Simulation summary

| Formula | Symmetry | System | Method | Remark | Result |
|---|---|---|---|---|---|
| amorphous indium gallium zinc oxide with an atomic ratio of In:Ga:Zn = 1:4:1 | - | Ga atom (bonded to 4 O; 3.51 Å from the defect) at interstitial H (charge +1; as a hydroxyl; nearest metals Ga at 2.5 Å, Zn at 2.5 Å, In at 3.0 Å, Ga at 3.4 Å and In at 3.4 Å) | LAK on r²SCAN geometries | such values missed their lab check; a learned potential made the glass | ⁷¹Ga quadrupolar coupling constant C_Q 16.2 MHz |
| Si–N bond cleavage in Si(NH2)3-NH2 (a silicon nitride cluster model) by OH⁻ with N(CH3)4⁺ in aqueous solution | - | 3 further explicit waters, etchant at 1 mol/L, its parts already together, associative path | ωB97M-V/SMD//B3LYP-D4 | this method missed its lab check | electronic energy of the reactant complex relative to the isolated reactants -40.4 kJ/mol; electronic energy of the first saddle point (Si–O bond formation) measured from the separated reactants 5.5 kJ/mol; electronic energy of adduct IM1 with respect to the separated reactants -37.0 kJ/mol; TS2 electronic energy (H transfer, vs. free reactants) -33.0 kJ/mol; INT2 (adduct) electronic energy relative to infinitely separated reactants -57.0 kJ/mol; electronic energy of TS3 (Si-N bond cleavage) relative to the separated reactants -54.8 kJ/mol |
| GaP (gallium phosphide) | F-43m | substitutional Sn on the Ga site at the Ga core of a Lomer dislocation, Burgers vector 1/2⟨110⟩, line along ⟨110⟩, glide plane (001), core structure: 5/7 ring, one defect per 15.4 Å of line | DFT-r2SCAN | this method missed its lab check in Si; includes the potential of a charged line, which depends on the cell; the crystal between the cell's cores is strongly sheared | E_b to the dislocation (E_b > 0 attractive), E_F − E_VBM = 0.34 eV 0.93 eV; E_b to the dislocation (E_b > 0 attractive), E_F − E_VBM = 1.14 eV 0.93 eV |
| α-Al2O3 | R-3c | Be on Al's site, in its lowest form at each charge | DFT-HSE06 | not checked against measurements | (+/0) donor level above the valence band 0.83 eV; pressure derivative of the (+1/0) level position above the valence-band maximum -8 meV/GPa; rate of change with pressure of E_C − E_T for the (+1/0) level 59 meV/GPa |
| gaseous PdCp(OH) | - | name: (cyclopentadienyl)(hydroxo)palladium | binary-encounter-Bethe (BEB) theory on Hartree-Fock orbitals with an ωB97M-V threshold | not checked against measurements; Hartree-Fock's electronic state may differ from DFT's; a ground state's spin is unsure | electron collisional ionisation rate coefficient in a Maxwellian plasma with kT_e = 2 eV 6.9e-16 m³/s; electron collisional ionisation rate coefficient in a Maxwellian plasma with kT_e = 3 eV 4.3e-15 m³/s; electron collisional ionisation rate coefficient in a Maxwellian plasma with kT_e = 5 eV 2.4e-14 m³/s; electron collisional ionisation rate coefficient in a Maxwellian plasma with kT_e = 10 eV 1.1e-13 m³/s |
| single gas-phase pair of neutral Li and Ar atoms | - | lowest electronic state found, classical scattering by the repulsive part of the potential, by centre-of-mass energy | scalar-relativistic r²SCAN | not checked against measurements | elastic momentum-transfer cross section Q_m at 100 eV 1.68 Å²; elastic momentum-transfer cross section Q_m at 300 eV 0.738 Å²; elastic momentum-transfer cross section Q_m at 1000 eV 0.273 Å²; elastic momentum-transfer cross section Q_m at 3000 eV 0.0870 Å² |
| amorphous oxide of In and Zn in the atomic ratio 1:1 | - | O atom (bonded to 2 In and 2 Zn; 3.37 Å from the defect) at an O vacancy (charge +2; the missing O was bonded to 2 In and 1 Zn; nearest metals In at 2.0 Å, In at 2.1 Å, Zn at 2.8 Å, Zn at 3.3 Å and Zn at 3.5 Å) | LAK on r²SCAN geometries | such values missed their lab check; a learned potential made the glass; the sign means little, as η is near 1 | ¹⁷O C_Q 2.47 MHz |
| gaseous CrI2 | - | name: chromium diiodide | binary-encounter-Bethe (BEB) theory on Hartree-Fock orbitals with an ωB97M-V threshold | not checked against measurements; its ionization threshold is unsure; Hartree-Fock's electronic state may differ from DFT's | electron collisional ionisation rate coefficient in a Maxwellian plasma with kT_e = 2 eV 7.5e-16 m³/s; electron collisional ionisation rate coefficient in a Maxwellian plasma with kT_e = 3 eV 5.4e-15 m³/s; electron collisional ionisation rate coefficient in a Maxwellian plasma with kT_e = 5 eV 3e-14 m³/s; electron collisional ionisation rate coefficient in a Maxwellian plasma with kT_e = 10 eV 1.3e-13 m³/s |
| a-In2O3 | - | O atom (bonded to 4 In; 3.06 Å from the defect) at interstitial H (charge +1; as a hydroxyl; nearest metals In at 2.5 Å, In at 2.6 Å, In at 2.7 Å, In at 2.8 Å and In at 3.0 Å) | DFT-r2SCAN | such values missed their lab check; a learned potential made the glass | ¹⁷O C_Q 3.86 MHz; asymmetry η_Q of the quadrupole coupling tensor 0.22 |
| the gas-phase ion-pair formation e⁻ + NFBr → NF⁺ + Br⁻ + e⁻ | - | - | r²SCAN-D4//ωB97X-D3(BJ) | not checked against measurements | reaction threshold energy from thermochemistry at 0 K 10.75 eV |
| an isolated pair of neutral N and Ti atoms | - | lowest electronic state found, spin-unrestricted | scalar-relativistic MP2 | unlike r2SCAN's | 2M_S at R = 0.45 Å 1; 2M_S at R = 0.8 Å 1 |
| reaction Ni(dmap)2* + H* → Ni(dmap)* + Hdmap* on Si-terminated NiSi2(111) | - | Hdmap: 1-dimethylamino-2-propanol, dmap: 1-dimethylamino-2-propoxide | optB88-vdW//rev-vdW-DF2 | the same calculation in rev-vdW-DF2 missed its lab check; the path may rise further; only an estimate, as no saddle converged | activation energy relative to the separately adsorbed reactants 1.33 eV |
| Cu2O(100) with 5.6 bridging OH per nm² (a model of copper's native oxide) | - | reaction O-H* + Mo(cht)(CO)3 → O-Mo(CO)3(cht·H)* (Mo(cht)(CO)3 = tricarbonyl(cycloheptatriene)molybdenum), 1.43 nm² cell | HSE06-D3(BJ)//r²SCAN+rVV10 | not checked against measurements | reaction energy to the adsorbed products, relative to the separated reactants -0.44 eV |
| α-cristobalite SiO2(101) with 4.9 Q3 silanols (single Si-OH) per nm² | - | reaction O-Hf(NEtMe)3* → O-Hf(NEtMe)(NMeCHMe)* + HNEtMe (hydrogen transfer between ligands; following O-H* + Hf(NEtMe)4 → O-Hf(NEtMe)3* + HNEtMe; the grafted Hf is bonded to one O and one OH of the surface), 1.63 nm² cell | RPBE//r²SCAN+rVV10 | not checked against measurements; other bonds change too | reverse barrier from the adsorbed products 0.66 eV; overall barrier height, largest energy difference between any state and a later, higher one, counting desorption 1.52 eV |
| gaseous ZnC7H15NS2, the monomer of Zn2(S2CNEt2)2(Et)2 | - | from the crystal with space group P21/c, 2 formula units per primitive cell | rev-vdW-DF2 | - | molecular dipole moment 4.48 D; harmonic wavenumber of the lowest-frequency vibrational mode 15 cm⁻¹ |
| Rh (rhodium) | Fm-3m | in biaxial tension in (110), equal strains in the plane, free along its normal | DFT-r2SCAN | run without spin, though a magnetic state lies lower at the highest stress; past the first instability in r2SCAN | average biaxial true stress at 10% equibiaxial strain 34.4 GPa; average biaxial true stress at 12% equibiaxial strain 36.4 GPa; average biaxial true stress at 14% equibiaxial strain 37.2 GPa; average biaxial true stress at 16% equibiaxial strain 36.7 GPa; average biaxial true stress at 18% equibiaxial strain 35.2 GPa |
| amorphous indium gallium zinc oxide with an atomic ratio of In:Ga:Zn = 1:1:2 | - | O atom (neighbours Ga at 1.88 Å (which has 4 O), Zn at 1.96 Å (3 O), Zn at 2.06 Å (4 O), Zn at 2.17 Å (4 O); 2.98 Å from the defect) at an O vacancy holding one H (charge -1; as H on metal; the missing O was bonded to 1 In, 1 Ga and 2 Zn; nearest metals Zn at 2.0 Å, Ga at 2.0 Å, In at 2.1 Å, Zn at 2.3 Å and Zn at 3.4 Å) | LAK on r²SCAN geometries | such values missed their lab check; a learned potential made the glass; it may ionize in a larger cell; metals trap two of the electrons, and in HSE06 such forms are almost never as stable as charge +1 | ¹⁷O C_Q 2.42 MHz; asymmetry η_Q of the quadrupole coupling tensor 0.46 |
| Lu-doped InGaZnO4 (R3m, 25% of In sites substituted, 3.1×10²¹ cm⁻³) | - | crystal with Ga and Zn in separate layers, periodic array of neutral dopants, at the undoped r2SCAN lattice, no spin-orbit coupling | TASK on r²SCAN geometries | not checked against measurements | rms electron–impurity matrix element times supercell volume at momentum transfer 1.12 Å⁻¹, 2.69 eV from the band edge 20 eV Å³ |
| gas-phase dissociation IrCp(C2H4)⁻ → IrCp⁻ + C2H4 | - | - | ωB97M-V//ωB97X-D3(BJ) | not checked against measurements | D(0 K) 2.68 eV |
| gas-phase dissociative electron attachment e⁻ + Mo(NtBu)2(OH)2 → Mo(NtBu)(OH)2 + NtBu⁻ | - | - | PBE0-D3(BJ)//ωB97X-D3(BJ) | not checked against measurements; a ground state's spin is unsure | reaction threshold energy from thermochemistry at 0 K 4.42 eV |
| slab model of the monoclinic ZrO2 (-101) surface (P21/c, free-standing, 8 cation layers) | - | with 3 NH3 taken up on each face per 35 Å² cell | one-shot HSE06 on r²SCAN+rVV10 orbitals and geometries | not checked against measurements; some molecules are loosely bound and turn easily; sensitive to the arrangement of H; the k-mesh can miss a band edge | ionisation energy I measured to the upper of the slab's two vacuum levels 5.44 eV; surface ionization potential on the side where the vacuum level lies lower 4.96 eV |
| perovskite-type SrTiO3 in which barium replaces 3 of the strontium atoms in 4 formula units | - | lowest arrangement found, (110) film at 0% biaxial strain, space group Pm, pseudocubic axes a ≤ b | DFT (LDA) | the same calculation in r2SCAN+rVV10 missed its lab check; for one orientation of the dopants; the cell is polar, so this may be a frozen ferroelectric's response; r2SCAN+rVV10 missed a lab check of how strain shifts anatase's soft mode; omits the quantum motion that keeps real SrTiO3 non-polar | soft TO mode frequency for E ∥ a 95 cm⁻¹; soft-mode frequency ω_s in the b direction 95 cm⁻¹; c-axis soft-mode frequency 125 cm⁻¹; fractional soft-mode contribution to ε_ion along a 0.17; soft-mode fraction of the ionic dielectric constant along b 0.17; c-axis soft-mode contribution normalized to the c-axis ionic dielectric constant 0.34 |
| bare Si(100), with buckled dimers (p(2×2)) | - | C atom (bonded to H and 2 C, and to Si of the surface) of intact adsorbed Pt(MeCp)Me3, coverage 0.85 per nm² | r²SCAN on r²SCAN+rVV10 geometries | partly dissociated, with a bond stretched by over 18%; at best metastable, as a reacted form is lower | initial-state Bader charge of C (no core hole) -0.67 e; Bader charge on C in the core-hole state, including the charge of the hole -1.40 e; change in adsorbate Bader electron population from the ground state to the core-hole state (overestimates electron transfer) 0.25 |
| monoclinic HfO2 | P21/c | C on Hf's site, neutral, C relaxed off the site, like an interstitial beside a vacancy | DFT-HSE06 | - | C–O distance (7th nearest O among the neighbors of C and of its original site) 3.30 Å; C–O stretching force constant for the 7th nearest O among the neighbors of C and of its initial site -0.7 eV/Å²; C–O distance (8th nearest O among the neighbors of C and of its original site) 3.33 Å; C–O stretching force constant for the 8th nearest O among the neighbors of C and of its initial site -0.6 eV/Å² |